r2SCAN+rVV10//rev-vdW-DF2 run on reaction Ru(Me-amd)2(CO)2* → Ru(CH3NC(CH3)NCH2)(Me-amd)(CO)2* + H* on Ru(0001) precovered with 23.9 B per nm², 1.59 nm² cell, Me-amd: N,N'-dimethylacetamidinate (remark: the same calculation in rev-vdW-DF2 missed its lab check on clean surfaces' barriers; the surface itself rearranges; the saddle has no imaginary mode on a rigid slab; the search may have missed a lower arrangement of the layer) finished: barrier height from the adsorbed reactant to the transition state = 0.82 eV
RPBE//rev-vdW-DF2 run on formation of CH3CHI* and H* from CH3CH2I* on the Mo(110) slab with EtCp preadsorbed at a surface density of 2.3 nm⁻², surface cell area 1.75 nm² (remark: a reactant or product has no intact minimum; further bonds break past the saddle; the reactant is unbound in this method, so this means little) finished: barrier height from the adsorbed reactant to the transition state = 1.59 eV
optB88-vdW//rev-vdW-DF2 run on dissociation RuF5* → RuF4* + F* on the mixed Ru/Si-terminated RuSi(110) surface (CsCl structure) precovered with 7.2 CH3 per nm², surface cell area 0.97 nm² (remark: the same calculation in rev-vdW-DF2 missed its lab check on clean surfaces' barriers; the surface itself rearranges; the layer rearranges into a higher form than its reference, and a lower one may exist; the saddle has no imaginary mode on a rigid slab; the saddle is mainly another motion than the bond's breaking) finished: barrier height from the adsorbed reactant to the transition state = 0.52 eV
RPBE//rev-vdW-DF2 run on HCHO* decomposition to CH2* and O* on the (111) face of rhodium carrying 1.9 acetylacetonate groups per square nanometer, 1.57 nm² cell, acac: acetylacetonate finished: barrier height from the adsorbed reactant to the transition state = 1.15 eV, reverse barrier height, Eb,rev, from products at infinite separation on the surface = 1.02 eV
rev-vdW-DF2 run on reaction Ti(N(CH3)2)3(Cp)* → Ti(cyclo[CCHCHCHCH])(N(CH3)2)3* + H* on Si/Ti-terminated C54-TiSi2(131) (axes a < b < c) (remark: this method missed its lab check; an adsorbate's ring lies on the surface, and has nearly left its metal; the barrier may be too low, as DFT didn't follow the whole path) finished: barrier height from the adsorbed reactant to the transition state = 0.15 eV
r2SCAN+rVV10//rev-vdW-DF2 run on reaction SiCl4* → SiCl3* + Cl* on Ni-terminated δ-Ni2Si(100) (axes b < a < c) precovered with 5.7 Cl per nm², surface cell area 1.05 nm² (remark: the same calculation in rev-vdW-DF2 missed its lab check on clean surfaces' barriers; DFT didn't follow the whole path) finished: barrier height from the adsorbed reactant to the transition state = 0.77 eV
rev-vdW-DF2 run on surface dissociation step Al(C2H5)2F* + * → Al(C2H5)2* + F* on Al/Ru-terminated RuAl(110) (remark: this method missed its lab check; the top lies below the separated reactants or products) finished: barrier height from the adsorbed reactant to the transition state = 0.49 eV, saddle-point energy with respect to the gaseous reactant = -1.56 eV
RPBE//rev-vdW-DF2 run on the reaction SiH2Br2* → SiH2Br* + Br* on Si-terminated HfSi(210) (axes b < c < a) (remark: it probably has a faster way to split) finished: barrier height from the adsorbed reactant to the transition state = 0.14 eV, saddle-point energy with respect to the gaseous reactant = -0.74 eV